Simulation summary

| Formula | Space group | Case | Method | Remark | Result | measured |
|---|---|---|---|---|---|---|
| WSbO5 | P1, No. 1 | - | r2SCAN+rVV10 | - | heat of formation -1.99 eV per atom | - |
| α-Y2TiO5 | - | - | r2SCAN meta-GGA | - | heat of formation -3.71 eV per atom | - |
| Ge3MoO9 | P1 | - | r2SCAN meta-GGA | - | D_calc 4.94 g/cm³; formation energy with respect to competing phases 125 meV per atom; cohesive energy 5.07 eV per atom | - |
| Mn3Ir | I4/mmm, No. 139 | - | r2SCAN meta-GGA | - | G-modulus 83 GPa; Young's modulus 207 GPa | - |
| Ti2Si | I4/mcm | - | r2SCAN meta-GGA | - | magnetic moment per atom 0.00 Bohr magnetons per atom | - |
| Ni2Pd5Sb | I4/mmm, No. 139 | - | r2SCAN meta-GGA | - | heat of formation -0.17 eV per atom | - |
| FeO | Pnma, No. 62 | - | r2SCAN+U | - | heat of formation -1.40 eV per atom | FeO (wüstite, Fm-3m): formation enthalpy = -272 kJ/mol (298.15 K, actual composition about Fe0.95O) |
| Cu2SiS3 | Cmc21, No. 36 | - | r2SCAN meta-GGA | - | incompressibility 88 GPa | - |
| (201)-oriented Sb2Te2S surface | Pnma, No. 62 | - | r2SCAN+rVV10 | - | surface energy γ 0.22 J m-2 | - |
| AuInHfF6 | P21/c, No. 14 | - | r2SCAN meta-GGA | - | D_calc 7.48 g/cm³; formation energy with respect to competing phases 52 meV per atom; cohesive energy 5.01 eV per atom; DOS at the Fermi level 0.04 per eV per atom | - |
| BiSc2Se5 | C2/m, No. 12 | - | r2SCAN+rVV10 | - | heat of formation -1.30 eV per atom | - |
| InAlSn3N4 | Pm, No. 6 | - | r2SCAN+rVV10 | - | D_calc 5.12 g/cm³; formation energy with respect to competing phases 86 meV per atom; cohesive energy 4.33 eV per atom; DOS at the Fermi level 0.18 per eV per atom | - |
| MgSc3GeN5 | Pm, No. 6 | - | r2SCAN meta-GGA | - | atomic volume 11.6 Å^3/atom | - |
| inverse spinel NiAl2O4 | P4122, No. 91 | - | r2SCAN meta-GGA | - | incompressibility 229 GPa | - |
| In3C | P-3m1 | - | r2SCAN meta-GGA | - | D_calc 7.23 g/cm³; cohesive energy 3.08 eV per atom; DOS at the Fermi level 0.304 per eV per atom | - |
| LaSbTe3 | P2/c | - | r2SCAN+rVV10 | - | D_calc 6.67 g/cm³; formation energy with respect to competing phases 32 meV per atom; cohesive energy 3.90 eV per atom; DOS at the Fermi level 0.13 per eV per atom | - |
| LaNiB | P213 | - | r2SCAN meta-GGA | - | magnetic moment per atom 0.00 Bohr magnetons per atom | - |
| (103)-oriented ZrNb3Fe8 surface | P-4m2, No. 115 | - | r2SCAN meta-GGA | - | surface energy γ 2.61 J m-2 | - |
| Hg2TeSe | P2/m, No. 10 | - | r2SCAN+rVV10 | - | atomic volume 30.3 Å^3/atom | - |
| Ti2Zn3Sn | Pmc21, No. 26 | - | r2SCAN meta-GGA | - | magnetic moment per atom 0.00 Bohr magnetons per atom | - |
| BaReO3 | C2/m, No. 12 | - | HSE06 hybrid DFT | - | computed direct gap Eg^dir 1.75 eV; D_calc 7.22 g/cm³; formation energy with respect to competing phases -42 meV per atom | - |
| GeReO4 | P21/c | - | HSE06 hybrid DFT | - | atomic volume 10.3 Å^3/atom | - |
| BiNbSe4 | P3, No. 143 | - | r2SCAN+rVV10 | - | atomic volume 26.5 Å^3/atom | - |
| FeNi6B3 | P63mc | (11-20) surface | DFT (PBEsol) | - | surface energy γ 2.70 J m-2 | - |
| MoAu3P2 | P-6m2, No. 187 | - | r2SCAN+rVV10 | - | heat of formation -0.15 eV per atom | - |
| RuIr11 | P-3m1, No. 164 | - | r2SCAN meta-GGA | - | heat of formation -0.02 eV per atom | - |
| Y3RuSb4 | Pbcm, No. 57 | - | r2SCAN+rVV10 | - | magnetic moment per atom 0.00 Bohr magnetons per atom | - |
| NaInSe2 | R-3m, No. 166 | - | r2SCAN+rVV10 | - | energy cost of selenium loss to the elemental solid 1.29 eV per Se atom | - |
| Ti3P-type Ta3Ge | - | - | r2SCAN meta-GGA | - | D_calc 14.82 g/cm³; formation energy with respect to competing phases -39 meV per atom; cohesive energy 7.27 eV per atom; DOS at the Fermi level 0.47 per eV per atom | Ta3Ge (Fe3P type, I-4): density = 14.83 g/cm³ (X-ray density, X-ray powder diffraction) |
| LiSr2FeN2 | P42/mnm, No. 136 | - | r2SCAN meta-GGA | - | magnetic moment per atom 0.00 Bohr magnetons per atom | - |
| La2Ni2Se5 | C2, No. 5 | - | r2SCAN+rVV10 | - | D_calc 6.69 g/cm³; formation energy with respect to competing phases 77 meV per atom; cohesive energy 4.92 eV per atom; DOS at the Fermi level 0.25 per eV per atom | - |
| HoNiPb5 | Pm | - | r2SCAN meta-GGA | 4f moments left out | magnetic moment per atom 0.00 Bohr magnetons per atom | - |